Computed values

Formula	Space group	System	Functional	Remark	Result
Cd1 Pb1 Se4 Sn2	P2/m	-	DFT-HSE06	-	calculated energy band gap 0.00 eV
Ge1 Pb3 Se4	R-3m	-	DFT-r2SCAN	-	atomic volume 27.6 Å³/atom
Ga1 In2 N1 Sb2	P3m1	ε<sub>biax</sub> = -1.5% in the (11-20) plane	DFT-r2SCAN	doubtful	room-temperature resistivity 128.4 uOhm cm
ordered Mg<sub>0.8</sub>Zn<sub>0.2</sub>O	Immm	-	DFT-HSE06	-	calculated energy band gap 5.17 eV
BiSb3SeTe5	Pm	-	DFT (LDA)	-	ΔE<sub>f</sub> -0.16 eV per atom
ordered CeMnSi<sub>0.25</sub>Ge<sub>0.75</sub>	I4mm	-	DFT-r2SCAN	-	atomic volume 19.1 Å³/atom
BaYCuS3	Cmcm	+2.25% shear strain between [001] and [010]	DFT-PBEsol	doubtful	static ε<sub>r</sub> 15.0
magnesium orthotitanate	P-3m1	-	optB86b-vdW	-	atomic volume 11.4 Å³/atom